Simulation summary

Compound	Case	Theory	Result
beta-ZrF4 (100)	ligand transfer F* + SiCl(CH3)3 → Cl* + SiF(CH3)3, which hands Cl to a top Zr atom (originally bonded to 6 F), surface unit cell of 1.54 nm²	r²SCAN+rVV10	length of the new Cl-Zr bond in the product 2.32 Å
bare m-ZrO2(-111) surface	ligand transfer O* + SO2Cl2 → O-SO2Cl* + Cl*, which hands Cl to a top Zr atom (originally bonded to 6 O), surface unit cell of 1.33 nm²	r²SCAN+rVV10	length of the new Cl-Zr bond in the product 3.06 Å; length of the new S-O bond in the product 1.50 Å